{"formula": "orthorhombic LaMn2Si2N", "sg": "Cmmm, No. 65", "case": "-1% axial strain in the [100] direction", "xc": "GGA-PBEsol", "density of states N(E) averaged over approximately EF ± 0.4 eV [states/eV per atom]": 0.698, "maximum site-projected spin moment [μ_B]": 1.826, "ΔE vs. the undeformed cell [meV/atom]": 1.233, "uniaxial stress σ (positive in tension) [GPa]": -2.884}
{"formula": "hexagonal TiW2AlC2", "sg": "P63/mmc, No. 194", "case": "(0001) biaxial strain, ε∥ = +3%, ε⊥ = 0", "xc": "SCAN+rVV10", "density of states N(E) averaged over approximately EF ± 0.4 eV [states/eV per atom]": 0.451}